* VTaCN (space group #25): MACE-MPA-0 (machine-learned potential) lowest Γ-point phonon frequency excluding acoustic modes (imaginary reported as negative) 68.83 cm-1
* trigonal Cr2NaK3O8, uniaxial strain ∥ [0001]: +3%: PBEsol lowest Γ-point phonon frequency excluding acoustic modes (imaginary reported as negative) 10.74 cm-1, average electronic part of the relative permittivity 2.823, mean long-wavelength refractive index 1.680, signed birefringence (nε − nω) 0.002; vs measured: unstrained Cr2NaK3O8 (hexagonal, P-3m1): refractive index 1.7278 (at 589 nm, in the basal plane)
* hexagonal molybdenum phosphide: revPBE lowest Γ-point phonon frequency excluding acoustic modes (imaginary reported as negative) 387.1 cm-1
* YRbOTe (space group #25), -2.25% equibiaxial strain in (001), other strain components zero: PBE lowest Γ-point phonon frequency excluding acoustic modes (imaginary reported as negative) 44.14 cm-1